Calculated properties

SrAgGaN (P4/nmm) / DFT-HSE06 / calculated band gap: 0.00 eV
AcLaTl2S4 (P2/m) / HSE12s / V/N: 30.4 Å^3/atom
Ir2SnPb3 (Pn-3m) / DFT-PBEsol / ΔHf: 0.07 eV/atom
NbRu2Fe (I4/mmm) / DFT (LDA) (remark: doubtful: the average over energy may be far from the value at the Fermi level itself, and can even change the other way) / near-Fermi-level density of states (DOS, window half-width ≈ 0.4 eV): 0.972 states/eV per atom
OF2 (I41/amd), at p = 1 GPa / rVV10 / V/N: 14.2 Å^3/atom
BaPt4Cd (F-43m), biaxially strained by +1% in the (001) plane / DFT-PBEsol / V/N: 19.2 Å^3/atom
Sr4PbTe3Se2 (Cm) / SOGGA11 / V/N: 35.0 Å^3/atom
Fe3RuGa12 (Amm2) / DFT-HSE06 / calculated band gap: 0.75 eV
AuBiOSe (Cmme), using the AuBiOS cell parameters / DFT-r2SCAN / lowest optical phonon frequency at Γ (imaginary shown as negative): 17.87 1/cm
ScZrN (P-6m2) / r²SCAN+D3(BJ)-ATM / ΔHf: -1.43 eV/atom
ordered Cd0.25Hg0.75Te0.5Se0.5 (C2) / DFT-r2SCAN / ΔHf: -0.33 eV/atom
Ni3S (Cmcm), +4.5% biaxial strain in the (001) plane, other dimensions held / r²SCAN+rVV10 / near-Fermi-level density of states (DOS, window half-width ≈ 0.2 eV): 1.059 states/eV per atom / strain energy: 61.90 meV per atom / mean in-plane normal stress in the tension-positive convention: 16.79 GPa
Sr2CdSb2 (Cmc21), +0.5% uniaxial strain along [001] / AM05 / strain energy: 0.026 meV per atom / axial stress under uniaxial loading (tensile positive): 0.113 GPa
BaInBO3F2 (P63/m) / PET-MAD-S 1.6+D3(BJ) (machine-learned potential) (remark: without LO-TO splitting) / highest-frequency Γ mode without LO–TO splitting: 1276 1/cm
ordered In0.6Al0.4P0.4Sb0.6 (R3m), biaxially strained by -3% in the (0001) plane / PBEsol0 / V/N: 26.9 Å^3/atom
CaInAlTe4 (P4/nbm) / DFT-PBEsol / Debye temperature (elastic): 181.1 K